Relaxed structures from a DFT study of Si on P's site at the perfect screw dislocation in InP (F-43m)

They can include metastable forms and reference structures, such as a clean host or a free molecule. Learned potentials proposed many of the starting structures, and made any amorphous part.

The defect in the dipole's cell (In288P287Si, charge +1), relaxed in r2SCAN:
576
Lattice="22.1075 -20.4519 2.0873 21.4886 20.4519 -2.0897 0 0 16.707" pbc="T T T"
In 31.322 10.645 -1.034
P 14.403 9.709 -0.787
P 28.895 9.852 -0.808
In 14.393 7.155 -0.698
P 26.486 6.435 -0.606
P 21.646 9.808 -0.571
In 16.806 10.586 -0.633
In 24.053 10.684 -0.617
P 16.809 13.143 -0.6
In 26.46 14.114 -0.649
P 19.248 6.375 -0.541
In 21.651 7.252 -0.523
P 24.05 13.24 -0.544
In 19.211 14.022 -0.509
In 19.274 3.824 -0.378
P 19.194 16.576 -0.347
In 21.591 17.464 -0.328
In 17.099 0.403 -0.043
In 42.402 0.422 0.018
In 24.132 0.458 -0.025
P 21.51 20.009 -0.027
In 6.028 0.499 0.103
In 31.268 0.515 0.214
P 26.743 -3.81 0.426
In 14.698 -3.076 0.412
P 5.92 3.037 0.414
In 37.421 3.751 0.436
In 29.154 -2.941 0.525
P 35.021 2.819 0.616
P 12.348 -4.049 0.735
In 8.328 3.846 0.679
In 12.286 -6.565 0.813
P 8.33 6.412 0.787
P 31.637 -7.23 0.875
In 32.556 7.235 0.899
P 10.752 9.769 1.028
P 32.552 9.793 1.018
In 10.748 7.203 1.137
P 9.838 -7.25 1.176
P 30.121 6.48 1.225
In 34.048 -6.425 1.255
In 30.134 3.943 1.274
In 13.179 10.564 1.264
In 27.685 10.717 1.307
P 34.032 -3.842 1.36
P 13.23 2.886 1.381
P 15.617 6.332 1.426
P 27.695 13.274 1.404
P 11.152 -0.616 1.518
In 18.023 7.202 1.532
In 25.27 7.292 1.484
P 18.02 9.759 1.471
P 25.276 9.847 1.458
In 20.425 10.634 1.521
In 15.592 13.985 1.478
P 4.945 -3.781 1.637
In 36.461 -3.056 1.641
In 7.344 -2.875 1.559
P 27.748 3.016 1.628
In 15.625 3.775 1.586
P 22.868 6.412 1.572
P 20.419 13.189 1.578
In 22.824 14.067 1.565
P 20.488 2.967 1.742
In 22.881 3.859 1.731
P 22.795 16.618 1.743
P 36.324 -0.505 1.97
In 13.46 0.379 2.004
In 27.724 0.458 2.017
P 18.19 -0.47 2.119
P 25.349 -0.416 2.085
In 20.574 0.424 2.075
In 38.746 0.385 2.078
In 2.397 0.459 2.079
P 7.242 -0.355 2.168
P 20.82 -17.483 2.395
In 23.22 -16.595 2.407
P 23.097 -3.838 2.399
In 18.278 -3.018 2.39
P 15.881 -3.895 2.527
In 25.495 -2.956 2.46
P 38.669 2.924 2.484
In 4.724 3.878 2.521
P 23.187 -14.041 2.561
In 18.336 -13.258 2.598
In 25.594 -13.176 2.644
In 20.736 -9.825 2.613
P 20.725 -7.267 2.56
In 23.131 -6.394 2.573
P 15.924 -14.137 2.7
P 18.328 -10.699 2.663
P 25.59 -10.615 2.674
P 28.004 -7.183 2.73
In 15.892 -6.449 2.664
P 30.461 -3.76 2.721
In 11.039 -3.019 2.694
In 27.999 -9.745 2.819
P 9.555 3.122 2.839
In 33.802 3.788 2.792
In 13.488 -9.855 2.877
P 13.488 -7.303 2.917
In 30.425 -6.341 2.915
P 33.79 6.351 2.931
In 9.489 0.587 3.088
In 31.296 0.602 3.112
In 31.331 10.678 3.141
P 35.297 -7.334 3.325
In 8.628 -6.328 3.308
P 11.985 6.342 3.277
In 28.891 7.32 3.336
P 31.362 3.139 3.355
In 11.989 3.77 3.396
P 14.386 9.751 3.4
P 28.904 9.87 3.369
P 8.665 -3.756 3.51
In 32.854 -3.07 3.506
In 14.395 7.189 3.484
In 16.8 10.6 3.547
In 26.459 14.103 3.526
P 19.24 6.358 3.638
P 26.493 6.447 3.562
P 21.645 9.798 3.607
In 24.051 10.676 3.559
P 16.794 13.159 3.583
P 24.051 13.23 3.631
P 37.694 -3.909 3.708
P 16.849 2.916 3.723
In 26.503 3.894 3.685
In 21.642 7.243 3.653
In 19.202 14.031 3.672
In 40.092 -3.023 3.84
In 3.707 -2.948 3.773
P 24.11 3.01 3.829
In 19.251 3.803 3.8
P 19.173 16.586 3.84
In 21.574 17.472 3.857
P 40.017 -0.472 4.114
P 29.068 -0.338 4.121
In 16.888 0.381 4.143
In 24.17 0.466 4.142
P 3.543 -0.415 4.158
P 21.803 -0.443 4.169
In 35.324 0.385 4.178
In 42.408 0.421 4.161
In 5.914 0.456 4.244
P 21.476 20.018 4.161
P 14.453 -0.489 4.252
P 24.432 -17.448 4.478
In 19.589 -16.645 4.504
P 19.496 -3.874 4.486
In 21.892 -2.99 4.467
In 19.52 -6.427 4.646
P 26.746 -3.783 4.591
In 14.633 -3.034 4.588
P 33.017 -0.637 4.594
P 5.947 3.018 4.593
In 37.464 3.788 4.622
P 19.559 -14.088 4.67
P 26.805 -14.019 4.739
In 21.967 -13.209 4.655
P 21.957 -10.651 4.703
In 24.368 -9.779 4.748
P 17.117 -7.301 4.736
P 24.36 -7.218 4.68
In 29.143 -2.88 4.675
In 14.722 -13.274 4.821
In 17.124 -9.855 4.765
In 26.77 -6.348 4.783
P 35.062 2.891 4.79
In 29.213 -13.172 4.929
P 14.717 -10.723 4.92
P 29.209 -10.615 4.925
P 12.193 -3.777 4.885
In 8.329 3.962 4.901
P 31.637 -7.254 5.047
In 12.231 -6.368 4.983
P 8.318 6.495 4.977
In 32.557 7.236 5.059
In 31.631 -9.816 5.16
P 10.753 9.788 5.206
P 32.55 9.794 5.185
In 10.756 7.224 5.311
P 9.833 -7.21 5.358
In 34.087 -6.581 5.416
In 30.081 3.963 5.43
P 30.117 6.496 5.405
P 34.146 -4.057 5.493
In 13.173 10.591 5.477
In 27.679 10.707 5.486
P 13.212 2.824 5.593
P 15.61 6.31 5.597
P 18.019 9.754 5.642
P 25.271 9.84 5.635
P 27.678 13.259 5.588
In 7.369 -2.922 5.71
P 22.866 6.41 5.747
In 18.015 7.194 5.708
In 25.267 7.287 5.654
In 20.426 10.633 5.695
P 20.426 13.19 5.748
In 15.581 13.988 5.672
In 22.832 14.071 5.737
P 4.956 -3.798 5.808
In 36.505 -3.094 5.816
P 27.712 3.058 5.799
In 15.611 3.746 5.773
P 20.487 2.966 5.911
In 22.879 3.859 5.894
P 22.81 16.625 5.909
In 9.465 0.55 6.038
In 27.739 0.515 6.119
P 18.193 -0.481 6.212
P 36.577 -0.542 6.163
In 20.572 0.42 6.206
P 7.126 -0.416 6.296
P 25.384 -0.407 6.258
In 38.918 0.398 6.267
In 2.38 0.457 6.291
In 13.352 0.343 6.438
In 18.267 -3.024 6.547
P 20.811 -17.487 6.568
In 23.211 -16.604 6.578
P 23.114 -3.828 6.585
In 25.516 -2.952 6.642
P 23.185 -14.048 6.736
P 20.734 -7.258 6.744
P 15.872 -3.908 6.658
P 38.692 2.926 6.665
In 4.719 3.876 6.671
In 18.347 -13.242 6.777
In 25.592 -13.177 6.822
P 18.335 -10.686 6.848
P 25.583 -10.619 6.849
In 20.744 -9.816 6.794
In 15.891 -6.461 6.822
In 23.14 -6.386 6.753
P 33.009 -0.646 6.832
P 15.936 -14.11 6.889
P 27.986 -7.207 6.9
P 30.402 -3.808 6.86
In 33.82 3.805 6.947
In 13.486 -9.856 7.01
In 27.996 -9.769 6.992
P 13.478 -7.302 7.012
P 9.544 2.984 6.969
In 30.404 -6.378 7.081
In 11.043 -3.129 7.127
P 33.773 6.36 7.105
In 31.322 10.648 7.32
P 11.97 6.337 7.447
In 8.606 -6.35 7.502
In 32.826 -3.169 7.452
In 31.004 0.681 7.537
P 31.342 3.141 7.501
In 11.94 3.771 7.547
In 28.882 7.316 7.521
P 35.274 -7.303 7.575
P 11.151 -0.615 7.612
P 14.402 9.716 7.565
P 28.894 9.859 7.55
P 8.615 -3.794 7.726
P 26.482 6.451 7.743
In 14.392 7.16 7.655
In 16.806 10.59 7.722
In 24.056 10.682 7.737
In 26.462 14.112 7.709
P 19.25 6.375 7.814
In 21.653 7.253 7.83
P 21.649 9.807 7.785
P 16.806 13.147 7.756
P 24.053 13.238 7.811
In 19.209 14.023 7.844
P 37.667 -3.908 7.931
In 3.724 -2.935 7.941
P 16.883 2.93 7.904
In 26.466 3.905 7.871
In 40.067 -3.026 8.036
P 24.086 3.004 8.003
In 19.274 3.824 7.974
P 19.19 16.576 8.007
In 21.588 17.462 8.025
In 35.218 0.374 8.134
P 3.63 -0.397 8.334
P 21.765 -0.437 8.337
P 28.93 -0.431 8.322
In 17.097 0.404 8.312
In 24.15 0.46 8.309
P 21.507 20.008 8.322
P 14.768 -0.536 8.401
P 40.006 -0.481 8.367
In 42.388 0.418 8.372
In 6.03 0.498 8.457
In 21.876 -2.984 8.64
P 24.423 -17.447 8.655
In 19.603 -16.632 8.688
P 19.477 -3.866 8.658
P 19.565 -14.081 8.848
In 21.973 -13.208 8.831
In 19.507 -6.422 8.822
P 26.752 -3.796 8.777
In 14.698 -3.075 8.766
P 5.921 3.036 8.768
In 37.426 3.753 8.791
P 26.807 -14.018 8.916
P 21.961 -10.651 8.881
In 17.11 -9.848 8.944
In 24.37 -9.783 8.928
P 17.099 -7.29 8.915
P 24.361 -7.223 8.859
In 29.181 -2.985 8.902
P 35 2.843 8.95
In 14.709 -13.25 9.001
In 26.771 -6.362 8.964
In 8.329 3.847 9.033
In 29.21 -13.149 9.138
P 14.691 -10.69 9.095
P 29.214 -10.594 9.114
P 12.348 -4.047 9.089
P 8.331 6.414 9.139
P 31.63 -7.221 9.226
In 12.286 -6.564 9.167
In 31.642 -9.793 9.343
In 32.558 7.224 9.255
P 10.751 9.774 9.379
P 32.55 9.782 9.37
P 9.838 -7.248 9.531
In 10.748 7.208 9.49
In 34.024 -6.36 9.601
In 30.044 3.939 9.639
P 30.118 6.472 9.577
In 13.174 10.586 9.607
P 33.964 -3.761 9.711
P 13.231 2.887 9.735
In 27.688 10.711 9.671
P 15.618 6.333 9.778
In 25.269 7.292 9.842
P 18.02 9.759 9.824
P 25.277 9.846 9.815
P 27.696 13.269 9.762
In 15.58 14.007 9.825
In 7.345 -2.876 9.913
P 11.152 -0.616 9.874
In 15.626 3.776 9.94
P 22.868 6.41 9.927
In 18.024 7.203 9.886
In 20.426 10.634 9.875
P 20.419 13.189 9.93
In 22.824 14.066 9.918
P 4.947 -3.783 9.992
In 36.417 -3.024 9.993
P 27.679 3.056 9.973
P 20.488 2.965 10.093
In 22.88 3.858 10.083
P 22.795 16.617 10.094
P 36.271 -0.475 10.328
P 25.359 -0.416 10.42
In 13.46 0.38 10.358
In 20.58 0.421 10.421
In 38.709 0.386 10.435
In 2.394 0.457 10.43
In 27.707 0.534 10.351
P 18.195 -0.471 10.469
P 7.244 -0.356 10.522
In 18.279 -3.019 10.742
P 20.813 -17.486 10.751
In 23.214 -16.599 10.761
P 23.103 -3.835 10.752
In 25.503 -2.958 10.818
P 38.654 2.926 10.845
P 23.183 -14.046 10.915
P 20.726 -7.267 10.914
In 23.132 -6.393 10.927
P 15.882 -3.897 10.88
In 4.722 3.876 10.874
In 18.333 -13.26 10.953
In 25.59 -13.18 10.998
P 18.326 -10.701 11.017
P 25.585 -10.62 11.028
In 20.736 -9.825 10.967
In 15.892 -6.451 11.017
In 11.038 -3.02 11.049
P 15.917 -14.136 11.052
P 27.994 -7.192 11.087
P 30.441 -3.783 11.088
In 13.486 -9.859 11.23
In 27.993 -9.752 11.174
P 9.555 3.123 11.193
In 33.806 3.755 11.182
P 13.487 -7.307 11.27
In 30.415 -6.356 11.275
P 33.778 6.325 11.286
In 9.489 0.587 11.443
In 31.332 10.667 11.497
P 11.985 6.343 11.628
P 35.286 -7.309 11.657
In 8.628 -6.33 11.665
P 31.324 3.121 11.671
In 11.989 3.772 11.748
In 28.899 7.294 11.709
P 14.384 9.756 11.74
P 28.908 9.849 11.729
In 14.394 7.193 11.832
P 8.665 -3.758 11.866
In 32.8 -2.956 11.902
P 26.491 6.449 11.924
In 16.797 10.606 11.895
In 24.05 10.674 11.916
P 16.791 13.165 11.925
In 26.458 14.102 11.881
P 37.675 -3.889 12.05
P 19.24 6.356 11.991
In 21.643 7.24 12.01
P 21.644 9.796 11.961
P 24.05 13.229 11.985
In 19.199 14.035 12.021
In 3.707 -2.949 12.126
P 16.852 2.915 12.076
In 26.481 3.903 12.084
In 40.077 -3.016 12.187
P 24.099 3.003 12.186
In 19.255 3.8 12.155
P 19.171 16.59 12.182
In 21.573 17.474 12.205
P 40.01 -0.466 12.458
P 3.542 -0.415 12.509
P 21.804 -0.446 12.515
P 28.856 -0.398 12.489
In 16.892 0.379 12.495
In 42.401 0.421 12.508
In 24.175 0.458 12.493
In 31.06 0.778 12.502
P 21.475 20.02 12.507
P 14.456 -0.491 12.604
In 35.248 0.391 12.578
In 5.913 0.455 12.597
P 24.43 -17.45 12.831
P 19.494 -3.877 12.838
In 21.889 -2.993 12.821
In 19.578 -16.648 12.859
In 14.633 -3.036 12.941
P 5.947 3.017 12.946
P 19.553 -14.091 13.025
In 21.962 -13.213 13.009
P 24.351 -7.226 13.036
In 19.516 -6.431 12.999
P 26.727 -3.797 12.959
In 37.452 3.798 12.989
P 26.804 -14.022 13.092
P 21.953 -10.655 13.058
In 17.117 -9.861 13.119
In 24.363 -9.786 13.103
P 17.113 -7.306 13.089
In 26.76 -6.361 13.142
In 29.139 -2.946 13.07
In 14.712 -13.288 13.18
P 12.193 -3.781 13.239
Si 32.995 -0.647 13.201
P 35.061 2.909 13.189
In 29.212 -13.174 13.282
P 14.71 -10.734 13.273
P 29.21 -10.618 13.278
In 12.23 -6.373 13.337
In 8.329 3.961 13.255
P 8.317 6.493 13.33
P 31.642 -7.256 13.403
In 32.562 7.213 13.43
In 31.631 -9.816 13.515
P 32.548 9.775 13.541
P 10.754 9.784 13.56
P 9.833 -7.22 13.712
In 10.755 7.221 13.665
In 34.095 -6.572 13.768
P 34.151 -4.06 13.836
P 30.128 6.447 13.775
In 13.178 10.577 13.827
In 27.679 10.702 13.839
P 13.213 2.824 13.945
In 30.09 3.909 13.89
P 15.608 6.311 13.947
P 27.678 13.255 13.94
In 25.267 7.284 14.022
P 18.016 9.755 13.991
P 25.271 9.838 13.991
In 20.423 10.634 14.047
In 15.586 13.987 14.021
In 7.367 -2.923 14.064
In 15.611 3.746 14.125
P 22.867 6.405 14.103
In 18.014 7.195 14.059
P 20.422 13.192 14.098
In 22.829 14.072 14.089
P 4.954 -3.799 14.162
In 36.495 -3.069 14.17
P 27.7 3.034 14.169
P 20.49 2.963 14.267
In 22.884 3.853 14.262
P 22.808 16.627 14.26
In 9.464 0.549 14.392
P 36.597 -0.524 14.522
P 18.196 -0.482 14.564
P 7.125 -0.417 14.649
P 25.338 -0.415 14.628
In 20.576 0.417 14.558
In 38.923 0.402 14.62
In 2.38 0.458 14.641
In 27.698 0.497 14.572
In 13.354 0.342 14.79
P 20.807 -17.487 14.92
In 23.208 -16.605 14.93
P 23.1 -3.835 14.942
In 18.265 -3.026 14.9
P 15.87 -3.912 15.011
In 25.499 -2.955 15.009
P 38.697 2.93 15.021
In 4.718 3.875 15.023
P 23.184 -14.05 15.088
In 18.345 -13.239 15.133
In 20.741 -9.817 15.148
P 20.727 -7.261 15.099
In 23.133 -6.391 15.11
P 15.936 -14.101 15.248
In 25.591 -13.18 15.175
P 18.332 -10.684 15.202
P 25.582 -10.623 15.203
In 15.889 -6.465 15.176
P 30.426 -3.818 15.238
In 27.995 -9.774 15.345
P 27.987 -7.214 15.256
P 9.543 2.983 15.323
In 13.482 -9.865 15.367
P 13.476 -7.31 15.366
In 30.406 -6.381 15.436
In 33.755 3.766 15.362
In 11.043 -3.13 15.48
P 33.015 -0.686 15.499
P 33.77 6.335 15.476
In 32.876 -3.203 15.845
P 11.97 6.334 15.801
P 35.287 -7.322 15.919
In 8.606 -6.353 15.854
P 31.346 2.941 15.897
In 11.94 3.769 15.9
In 28.884 7.306 15.879
P 11.151 -0.616 15.964
P 8.614 -3.796 16.078
P 37.684 -3.911 16.269
In 3.721 -2.933 16.293
P 16.882 2.93 16.257
In 26.495 3.883 16.27
In 40.078 -3.024 16.385
P 24.098 3.003 16.369
In 35.21 0.321 16.518
P 40.026 -0.479 16.715
P 3.627 -0.395 16.686
P 21.75 -0.439 16.7
P 28.915 -0.426 16.662
P 14.769 -0.536 16.754
P 24.422 -17.446 17.006
In 19.603 -16.629 17.041
P 19.469 -3.868 17.013
In 21.868 -2.986 16.996
P 19.568 -14.078 17.201
In 21.974 -13.208 17.184
P 21.96 -10.652 17.234
P 24.358 -7.229 17.213
In 19.503 -6.424 17.177
P 26.807 -14.019 17.269
In 17.105 -9.851 17.3
In 24.368 -9.786 17.281
P 17.095 -7.293 17.27
In 26.767 -6.367 17.315
In 14.7 -13.26 17.362
In 29.209 -13.152 17.492
P 14.687 -10.697 17.452
P 29.214 -10.597 17.467
In 31.642 -9.8 17.697
